First-principles data

formula	symmetry	method	energy relative to the Pna21 structure [meV/atom]
chalcopyrite magnesium silicon nitride	I-42d	revPBE	29.95
MgGeN2	R-3m	LAK	297.0
ZnGeN2 (zinc germanium nitride)	P21/c	DFT (PBEsol)	79.82
stishovite (silica)	-	MACE-MPA-0 (machine-learned potential)	207.0